First-principles data

hybrid DFT (HSE06) predicts that Ta$_3$AlC$_2$ MAX phase has a mean density of states in a window of roughly ±0.4 eV centred on E$_F$ of 0.118 states/eV per atom.
rMS-RPBEl gives carbon substituting for nitrogen in anti-ReO3-type sodium nitride (1 of 8 replaced) (remark: doubtful: the cell isn't fully relaxed) a mean density of states in a window of roughly ±0.4 eV centred on E$_F$ of 0.649 states/eV per atom.
hybrid DFT (HSE06) gives phosphorus substituting for nitrogen (site 1 of 3) in Hf$_6$CN$_5$ (R$\bar{3}$, no. 148) (1 of 20 replaced) a mean density of states in a window of roughly ±0.4 eV centred on E$_F$ of 0.170 states/eV per atom.
hybrid DFT (HSE06) predicts that Ni$_2$ZrGe$_2$ (P4/nmm, no. 129) has a mean density of states in a window of roughly ±0.4 eV centred on E$_F$ of 0.369 states/eV per atom.
M06-SX gives palladium substituting for copper in MgYCu$_2$ (Fm$\bar{3}$m, no. 225) (Pd doping level: 12.5%) a mean density of states in a window of roughly ±0.4 eV centred on E$_F$ of 0.494 states/eV per atom.
DFT (r2SCAN) gives tantalum substituting for tungsten in TiNbWAl$_5$ (P4/mmm, no. 123) (1 of 4 replaced) a mean density of states in a window of roughly ±0.4 eV centred on E$_F$ of 0.470 states/eV per atom.
DFT (PBEsol) predicts that Mg3Y4Ir (P4/mmm) has a mean density of states in a window of roughly ±0.4 eV centred on E$_F$ of 0.832 states/eV per atom.
DFT (LDA) gives a neutral calcium vacancy (13-fold site) in Ca$_6$ZnAl (C2/m, no. 12) (supercell of 32 atoms) a mean density of states in a window of roughly ±0.4 eV centred on E$_F$ of 0.945 states/eV per atom.
vdW-DF2 predicts that a neutral germanium vacancy (5-fold site) in Ca$_2$PdCu$_4$Ge$_3$ (P$\bar{4}$m2, no. 115) (supercell of 30 atoms) has a mean density of states in a window of roughly ±0.4 eV centred on E$_F$ of 0.419 states/eV per atom.
BEEF-vdW predicts that a neutral Ge vacancy (9-fold site) in Ti5Ge3 (Fmmm) (32-atom cell) has a mean density of states in a window of roughly ±0.4 eV centred on E$_F$ of 1.143 states/eV per atom.
DFT (PBEsol) gives CrFe$_4$Rh (F$\bar{4}$3m, no. 216) (remark: doubtful) a mean density of states in a window of roughly ±0.4 eV centred on E$_F$ of 0.968 states/eV per atom, a spin polarization near E$_F$ of 10.67 % and a largest on-site spin moment of 2.178 Bohr magnetons.
r2SCAN+D3(BJ)-ATM gives HfNb$_4$C$_3$ (P6$_3$/mmc, no. 194) a mean density of states in a window of roughly ±0.4 eV centred on E$_F$ of 0.531 states/eV per atom.